{"formula": "(111) surface of iridium with 25% of its fcc hollows occupied by oxygen in a 2×2 superstructure", "case": "Cl atom (bonded to Ta, and to Ir of the surface; one of 2 alike) of intact adsorbed TaCl5, θ = 0.98 nm⁻²", "xc": "RPBE ΔSCF on r²SCAN+rVV10 geometries", "remark": "not checked against measurements; at best metastable, as a reacted form is lower; a bond of the surface opens", "ΔEB(Cl 2p3/2) vs. TaCl5(g) (Cl bound to Ta, 2.32 Å from its heavy neighbor) after adding the work function Φ of the adsorbate-free surface [eV]": -2.02}
{"formula": "clean CoSi2(111) surface with Si–Co–Si trilayer termination", "case": "Cl atom (bonded to B, and to Si of the surface; one of 3 alike) of intact adsorbed BCl3, θ = 0.91 nm⁻²", "xc": "PBEsol ΔSCF on r²SCAN+rVV10 geometries", "remark": "not checked against measurements; at best metastable, as a reacted form is lower", "Cl 2p3/2 BE shift (after adding the work function of the surface without adsorbates, reference: Cl attached to B in BCl3 vapor) [eV]": -2.25}
{"formula": "bare Si(100), with buckled dimers (p(2×2))", "case": "Cl atom (bonded to In) of intact adsorbed InCl3, coverage 0.85 per nm²", "xc": "PBEsol ΔSCF on r²SCAN+rVV10 geometries", "remark": "not checked against measurements; partly dissociated, with a bond stretched by over 18%; at best metastable, as a reacted form is lower; a charge-transfer final state, so the main line may lie higher", "Cl 2p3/2 binding energy shift relative to Cl bonded to In in gas-phase InCl3 [eV]": -3.11}
{"formula": "adsorbate-free Ru (0001) facet", "case": "Cl atom (in ClSi; bonded to Si) of reacted SiCl2 (split into ClSi (on Ru) and Cl (on Ru)), θ = 0.99 nm⁻²", "xc": "RPBE ΔSCF on r²SCAN+rVV10 geometries", "remark": "not checked against measurements; other products may be lower", "Cl 2p3/2 BE shift (after adding the work function of the surface without adsorbates, reference: Cl attached to Si in SiCl2 vapor) [eV]": -2.30}
{"formula": "pristine RuAl(110)", "case": "Cl atom (bonded to Al and 2 Ru of the surface; one of 3 alike) of reacted SiMeCl3 (split into CH3Si (on Al and Ru) and 3 × Cl (on Al and Ru)), θ = 1.00 nm⁻²", "xc": "r²SCAN ΔSCF on r²SCAN+rVV10 geometries", "remark": "not checked against measurements; other products may be lower", "core-level Cl 2p3/2 binding-energy shift (relative to Cl bonded to Si in gaseous SiMeCl3, after adding the adsorbate-free surface's work function) [eV]": -2.64, "initial-state part of the Cl 2p3/2 shift (relative to Cl bonded to Si in gaseous SiMeCl3, after adding the adsorbate-free surface's work function) [eV]": 0.65, "final-state (screening) part of the Cl 2p3/2 shift (relative to Cl bonded to Si in gaseous SiMeCl3, after adding the adsorbate-free surface's work function) [eV]": -3.29}
{"formula": "a-Al2O3 (7.2 OH/nm²)", "case": "Cl atom (in Cl2Si; bonded to Si; one of 2 alike) of reacted SiCl2 (turned into Cl2HOSi (with OH from the slab, on Al)), θ = 0.90 nm⁻²", "xc": "HSE06 ΔSCF on r²SCAN+rVV10 geometries", "remark": "not checked against measurements; one small patch, and a learned potential made the glass; the surface is metastable, as it has a lower form; other products may be lower", "Cl 2p3/2 binding energy shift relative to Cl bonded to Si in gas-phase SiCl2 [eV]": -1.87}
{"formula": "bare Co(0001)", "case": "Cl atom (in Cl3Mo; bonded to Mo, and to Co of the surface; one of 2 alike) of the adsorbed product of the step MoCl4* → MoCl3* + Cl* (earlier: MoCl5 dissociates at its bond to Cl), coverage 1.19 per nm²", "xc": "PBEsol ΔSCF on r²SCAN+rVV10 geometries", "remark": "not checked against measurements; the product may have lower forms", "Cl 2p3/2 BE shift (after adding the work function of the surface without adsorbates, reference: Cl attached to H in HCl vapor) [eV]": -3.67}
{"formula": "fluorinated wurtzite ZnO(10-10), with 11.9 F per nm²", "case": "Cl atom (in ClMoO2; bonded to Mo) of reacted MoO2Cl2 (split into ClMoO2 (on F, O and Zn) and Cl (on Zn)), θ = 0.75 nm⁻²", "xc": "HSE06 ΔSCF on r²SCAN+rVV10 geometries", "remark": "not checked against measurements; the surface is metastable, as it has a lower form; other products may be lower", "Cl 2p3/2 binding energy shift relative to Cl bonded to Mo in gas-phase MoO2Cl2 [eV]": -0.57}
{"formula": "hydroxylated m-HfO2(-111) slab with 2.3 singly coordinated and 2.3 bridge-bonded OH groups per nm² of surface", "case": "Cl atom (bonded to Ta, and to Hf of the surface; Cl-Ta 2.53 Å, Cl-surface Hf 2.89 Å) of intact adsorbed TaCl5, θ = 0.76 nm⁻²", "xc": "PBEsol ΔSCF on r²SCAN+rVV10 geometries", "remark": "not checked against measurements; a bond of the surface opens", "Cl 2p3/2 XPS peak shift on the binding-energy scale (zero at Cl bonded to Ta in gas-phase TaCl5, with its heavy neighbor 2.32 Å away) [eV]": -1.80}
{"formula": "amorphous Si3N4 with 4.3 NH2 and 4.3 NH per nm²", "case": "Cl atom (bonded to Si; accepting an H bond from N) of intact adsorbed SiH2Cl2, coverage 0.86 per nm²", "xc": "PBEsol ΔSCF on r²SCAN+rVV10 geometries", "remark": "not checked against measurements; one small patch, and a learned potential made the glass; the surface is metastable, as it has a lower form", "Cl 2p3/2 binding energy shift relative to Cl bonded to Si in gas-phase SiH2Cl2 [eV]": -3.90}
{"formula": "bare Pnma-NiSi(010) (shortest cell edge along b)", "case": "Cl atom (in CH3Cl2Si; bonded to Si) of reacted SiMeCl3 (split into CH3Cl2Si (on Ni and Si) and Cl (on Si)), θ = 0.89 nm⁻²", "xc": "PBEsol ΔSCF on r²SCAN+rVV10 geometries", "remark": "not checked against measurements; the thin slab distorts; the surface is metastable, as it has a lower form; other products may be lower", "core-level Cl 2p3/2 binding-energy shift (relative to Cl bonded to Si in gaseous SiMeCl3, after adding the adsorbate-free surface's work function) [eV]": -2.08}
{"formula": "bare Mo(110)", "case": "Cl atom (bonded to 3 Mo of the surface; one of 3 alike) of reacted SiCl4 (split into ClSi (on Mo) and 3 × Cl (on Mo)), coverage 0.89 per nm²", "xc": "r²SCAN ΔSCF on r²SCAN+rVV10 geometries", "remark": "not checked against measurements; other products may be lower", "Cl 2p3/2 BE shift (after adding the work function of the surface without adsorbates, reference: Cl attached to Si in SiCl4 vapor) [eV]": -2.81, "ΔBE_initial(Cl 2p3/2) vs. Cl bonded to Si in SiCl4(g), with Φ of the adsorbate-free surface added [eV]": 0.42, "Cl 2p3/2 core-level shift minus its initial-state part, both relative to Cl bonded to Si in gas-phase SiCl4 and with the adsorbate-free surface work function added [eV]": -3.23}
{"formula": "4H-SiC(0001), with one OH on each top Si atom", "case": "Cl atom (in Cl3Hf; bonded to Hf; one of 3 alike) of the adsorbed product of the step O-H* + HfCl4 → O-HfCl3* + HCl, coverage 1.02 per nm²", "xc": "r²SCAN ΔSCF on r²SCAN+rVV10 geometries", "remark": "not checked against measurements; an idealized termination; the product may have lower forms", "Cl 2p3/2 binding energy shift relative to Cl bonded to Hf in gas-phase HfCl4 [eV]": -2.86, "initial-state contribution to the Cl 2p3/2 core-level shift relative to Cl bonded to Hf in gas-phase HfCl4 [eV]": -1.75, "Cl 2p3/2 BE shift due to final-state effects, referenced to Cl bound to Hf in HfCl4 vapor [eV]": -1.11}
{"formula": "adsorbate-free W (110) facet", "case": "Cl atom (bonded to 3 W of the surface; one of 2 alike) of reacted MoOCl4 (split into Cl2Mo (on W), O (on W) and 2 × Cl (on W)), θ = 0.88 nm⁻²", "xc": "PBEsol ΔSCF on r²SCAN+rVV10 geometries", "remark": "not checked against measurements; other products may be lower", "Cl 2p3/2 BE shift (after adding the work function of the surface without adsorbates, reference: Cl attached to Mo in MoOCl4 vapor) [eV]": -1.37}
{"formula": "bare TiN(100)", "case": "Cl atom (in ClMoO2; bonded to Mo, and to Ti of the surface) of the adsorbed product of the step MoO2Cl2 → MoO2Cl* + Cl*, coverage 0.86 per nm²", "xc": "r²SCAN ΔSCF on r²SCAN+rVV10 geometries", "remark": "not checked against measurements; the product may have lower forms", "Cl 2p3/2 BE shift (after adding the work function of the surface without adsorbates, reference: Cl attached to Mo in MoO2Cl2 vapor) [eV]": -4.32, "ΔBE_initial(Cl 2p3/2) vs. Cl bonded to Mo in MoO2Cl2(g), with Φ of the adsorbate-free surface added [eV]": -2.01, "Cl 2p3/2 core-level shift minus its initial-state part, both relative to Cl bonded to Mo in gas-phase MoO2Cl2 and with the adsorbate-free surface work function added [eV]": -2.31}
{"formula": "pristine Cu2O(111)", "case": "Cl atom (in Cl3Hf; bonded to Hf, and to Cu of the surface; one of 2 alike) of the adsorbed product of the step HfCl4 → HfCl3* + Cl*, θ = 0.81 nm⁻²", "xc": "HSE06 ΔSCF on r²SCAN+rVV10 geometries", "remark": "not checked against measurements; another termination may be more stable; the surface is metastable, as it has a lower form; the product may have lower forms; less sure, as electrons probably drifted into a level that the hole pulls down", "Cl 2p3/2 binding energy shift relative to Cl bonded to Hf in gas-phase HfCl4 [eV]": -1.96}